Calculated properties

SnO, F-on-O substitution in a sheet, substitution level 1/18
functional: PBEsol
cell length a: 3.774 Å
vertical distance between the top and bottom atoms: 2.491 Å
average of the 4 shortest interatomic distances from the doping site: 2.388 Å
ΔA_atom/A_atom: -0.316 %

Y2CSe, (11-20)-cut slab, film thickness ~7 Å, plane indexed on the ordered lattice
functional: PBEsol
cell length a: 6.441 Å
b: 6.832 Å
mean nearest-neighbour (NN) spacing: 2.424 Å
vertical distance between the top and bottom atoms: 6.165 Å

C14 YOs2 [P63/mmc], Sc substituting for Y, 25% Sc
functional: r2SCAN
cell length a: 5.241 Å
c-axis lattice parameter: 8.854 Å
average of the 16 shortest interatomic distances from the doping site: 3.127 Å
change in average atomic volume: -1.825 %

monoclinic InGa4AlN6 [Cm]
functional: LDA
cell length a: 11.81 Å
b: 3.195 Å
c-axis lattice parameter: 7.629 Å

TiTaSi4 [P-1], Ni substituting for Si (next to 4 Si, 3 Ta and 1 Ti), 1 in 24
functional: PBE
cell length a: 3.549 Å
b: 7.085 Å
c-axis lattice parameter: 7.183 Å
average of the 8 shortest interatomic distances from the doping site: 2.585 Å
change in average atomic volume: -1.082 %

monoclinic Bi3SbSe2Te4 [Cm]
functional: r2SCAN+D3(BJ)
cell length a: 7.420 Å
b: 4.287 Å
c-axis lattice parameter: 20.43 Å

monoclinic TiSnSe4 [P2/m]
functional: r2SCAN+D3(BJ)
cell length a: 6.001 Å
b: 3.686 Å
c-axis lattice parameter: 6.559 Å

rhombohedral ScInGa2O6 [R3], N-on-O substitution (site 2 of 2), dopant: N, 16.7%
functional: PBEsol
cell length a: 5.243 Å
c-axis lattice parameter: 13.81 Å
average of the 4 shortest interatomic distances from the doping site: 2.125 Å
change in average atomic volume: 1.937 %

trigonal CsTlI2 [P-3m1]
functional: PBE
cell length a: 5.184 Å
c-axis lattice parameter: 9.020 Å
D_calc: 4.675 g/cm^3
mean nearest-neighbour (NN) spacing: 3.685 Å
average distance from Tl to its 6 nearest neighbors: 3.619 Å

hexagonal ZrTi2C [P63/mmc], P-on-C substitution, dopant: P, 25%
functional: PBEsol
cell length a: 3.085 Å
c-axis lattice parameter: 15.30 Å
average of the 6 shortest interatomic distances from the doping site: 2.386 Å
change in average atomic volume: 4.072 %

monoclinic In2Al2P3As [Pm], Si-on-As substitution, substitution level 1/4
functional: r2SCAN
cell length a: 6.988 Å
b: 4.027 Å
c-axis lattice parameter: 7.084 Å
average of the 4 shortest interatomic distances from the doping site: 2.483 Å
change in average atomic volume: -0.221 %

tetragonal K2NaScF6 [P4/mmm]
functional: PBE
cell length a: 6.134 Å
c-axis lattice parameter: 4.279 Å
D_calc: 2.683 g/cm^3
mean nearest-neighbour (NN) spacing: 2.245 Å
average distance from K to its 12 nearest neighbors: 3.057 Å